{"compound": "zinc-blende Si0.5Ge0.5", "space_group": "F-43m", "system": "(110) face, 6.0 Å layer with hydrogen surface passivation", "method": "r2SCAN", "ionisation energy [eV]": 4.9}
{"compound": "ordered In0.25Ga0.75As", "space_group": "Cm", "system": "(010) face, 10.4 Å thick", "method": "PBEsol", "ionisation energy [eV]": 5.0}
{"compound": "ε-InSe", "system": "two-dimensional (2D) nanosheet, 3-layer slab", "method": "LDA", "ionisation energy [eV]": 5.7}
{"compound": "alpha-Ga2O3", "system": "(0001) face, 9.1 Å thick", "method": "PBE", "ionisation energy [eV]": 6.8}